First-principles data

According to r²SCAN+rVV10, a surface O atom (bonded to 3 Hf, and to Hf of the adsorbate; 1.3 Å below the adsorbate-free surface's top heavy atom) beside reacted Hf(NMe2)4 (split into C6H18HfN3 (on Hf and O) and C2H7N (with H from the slab, with no bond to the surface)) on hydroxylated monoclinic HfO2(-111), with 2.3 terminal OH and 2.3 bridging OH per nm² (coverage 0.76 per nm²) (remark: other products may be lower) has a shortest O-Hf bond distance of 2.21 Å, an O-Hf bond length (max) of 2.27 Å and a surface–adsorbate O–Hf bond length of 2.19 Å.